DFT-PBE gives monoclinic HfO8Ti2Zr (space group P2, no. 3) (remark: doubtful: it includes the strain energy of another functional's geometry) a formation energy per atom of -3.21 eV atom⁻¹.

rSCAN predicts that defect chalcopyrite CdIn2Se4 (space group I-4) (remark: doubtful: it includes the strain energy of another functional's geometry) has a formation energy per atom of -0.72 eV atom⁻¹.

PET-MAD-S 1.6 (machine-learned potential) predicts that Ge2Si (space group I-4m2) has a formation energy per atom of 0.01 eV atom⁻¹.

DFT-PBE predicts that trigonal CdHgSeTe (space group P3m1, no. 156) has a formation energy per atom of -0.33 eV atom⁻¹.

WC gives rhombohedral In2N5Sc2Y (space group R3m, no. 160) (remark: doubtful: it includes the strain energy of another functional's geometry) a formation energy per atom of -1.11 eV atom⁻¹.

DFT-PBE gives tetragonal Ca2Sb (space group I4/mmm, no. 139) (remark: doubtful: it includes the strain energy of another functional's geometry) a formation energy per atom of -0.93 eV atom⁻¹.

PET-OMAD-S (machine-learned potential) gives an isolated sheet of S4Se3Sn2TeZr2 a formation energy per atom of -0.82 eV atom⁻¹.

PBEsol+D3(BJ) gives Mg2Zn3O5 (space group R3m) (remark: doubtful: it includes the strain energy of another functional's geometry) a formation energy per atom of -1.98 eV atom⁻¹.

PET-OMat-S (machine-learned potential) predicts that monoclinic rubidium germanium chloride (RbGeCl3) (space group P21/m, no. 11) has a formation energy per atom of -1.50 eV atom⁻¹.

RPBE gives Mn2FeSn (space group Ama2) (remark: doubtful: it includes the strain energy of another functional's geometry) a formation energy per atom of 0.22 eV atom⁻¹.

DFT-PBE gives rhombohedral KS2Y (space group R-3m, no. 166) a formation energy per atom of -1.90 eV atom⁻¹.

DFT (r2SCAN) gives cubic AgIr3 (space group Pm-3m, no. 221) (remark: doubtful: it includes the strain energy of another functional's geometry) a formation energy per atom of 0.50 eV atom⁻¹.

DFT (r2SCAN) predicts that W2CO (space group P3m1) (remark: doubtful: it includes the strain energy of another functional's geometry) has a formation energy per atom of -0.24 eV atom⁻¹.

DFT-PBE predicts that monoclinic Ta2TiW3 (space group P2/m, no. 10) has a formation energy per atom of -0.04 eV atom⁻¹.

DFT (r2SCAN) gives cubic Bi3Fe4SbV4 (space group P-43m, no. 215) a formation energy per atom of 0.23 eV atom⁻¹.

AM05 gives rhombohedral AlInO3 (space group R3c, no. 161) a formation energy per atom of -2.26 eV atom⁻¹.